Calculated properties

Within DFT (PBEsol), the (10-10) La2RuCo3 surface (P63/mmc) (13.3 Å film) is found to have a surface energy of 1.3 J/m².
The neutral S vacancy (next to 3 Sb) in Bi3SbS3Te3 (Cm) (30-atom cell) was studied in TASK, where its calculated widest gap near the Fermi level equals 0.577 eV and its calculated gap between filled and empty levels equals 0.497 eV.
Within SevenNet-0 (machine-learned potential), V2MoCr (P4/mmm) is found to have a lowest optical phonon at the zone centre (negative if imaginary) of 79.15 cm⁻¹.
ordered Si0.5Ge0.3125Sn0.1875 (P1) was studied in hybrid DFT (HSE06), where its density of states within about 0.4 eV of the Fermi level equals 0.047 states/eV per atom.
Within r2SCAN-L, Zr2Ni4ZnAl (P-3m1) is found to have a density of states within about 0.2 eV of the Fermi level of 0.700 states/eV per atom.
ordered Cd0.75Hg0.25Te (P-4m2) was studied in DFT (r2SCAN), where its lattice constant a equals 4.645 Å and its lattice constant c equals 13.10 Å.
Within hybrid DFT (HSE06), the (11-20) Ta4AuSiC2 surface (P-6m2) (7.9 Å film) is found to have a work function of 4.1 eV.
Within r2SCAN+D3(BJ), the (010) YTaN2O surface (Pmc21) (6.1 Å film) is found to have an ionization energy of 5.3 eV.